First-principles data

| compound | case | method | remark | ¹⁷O QCC (C_Q) [MHz] |
|---|---|---|---|---|
| non-crystalline InGaZnO4 | O atom (bonded to 3 In and 1 Zn; 3.38 Å from the defect) at an O vacancy (charge 0; the missing O was bonded to 1 In, 2 Ga and 1 Zn; nearest metals Ga at 1.5 Å, Ga at 1.7 Å, Zn at 2.2 Å, In at 2.4 Å and Ga at 3.5 Å) | LAK on r2SCAN geometries | such values missed their lab check; a learned potential made the glass | 2.61 |